Calculated properties

At the DD-RSH-CAM level, lanthanum substituting for antimony (LaSb) in BiSbTe$_{3}$ [P2/m] (ordered phase of the alloy) (remark: this method missed its lab check) shows a single stable charge state of the dopant of 0.00 e.

At the RPBE//rev-vdW-DF2 level, the reaction Ru(CO)$_{5}$* → Ru(CO)$_{4}$* + CO* on Al-terminated RuAl(100) whose surface already holds 5.0 C$_{2}$H$_{5}$ per nm² (slab cell with a surface area of 1.61 nm²) (remark: the reactant is unbound in this method, so this means little) shows an E$_{a}$ from the adsorbed reactant of 1.33 eV.

At the HISS level, a complex of scandium substituting for hafnium and a vacancy on the oxygen sublattice (ScHf–VO) in monoclinic hafnium oxide (O sublattice position coordinated by 3 Hf atoms, mean separation 2.08 Å, total spin magnetization 1 μB (charge state +2), 0 μB (charge state +1)) (remark: such values missed their lab check) shows a vertical PL energy, conduction band electron captured by the defect at q = +2 of 4.22 eV.

According to r²SCAN+rVV10, a bilayer of GaSe-type GaInS2 (S-Ga-In-S from the bottom) on GaSe sliding from AbbA BccB to AbbA CaaC stacking (stacking listed bottom to top, anions in uppercase, layers strained to a common in-plane lattice constant) (remark: not checked against measurements; the shear stress is rough) has a peak interlayer shear stress (out of AbbA BccB stacking) of 299 MPa.